First-principles data

Formula & Space group & Case & Functional & Result \\
\hline
AlGa$_{2}$AsTe$_{2}$S & Cm & - & DFT (PBEsol) & calculated band gap 1.22 eV \\
InAl6P7 & I-4m2 & C substituting for P (site 1 of 4), 1 in 14 & HSE06 hybrid DFT & calculated largest spacing between adjacent energy levels near the Fermi level 1.911 eV; calculated occupied-unoccupied gap 0.000 eV \\
K2AuBr4 & P4/mmm & Ca substituting for K, 1 in 8 & optPBE-vdW & average DOS within approximately ±0.4 eV of the Fermi level 0.277 states/eV per atom \\
MoTaSi(100) surface & Pnma & film 13.6 angstroms in thickness & r2SCAN meta-GGA & work function 3.54 eV \\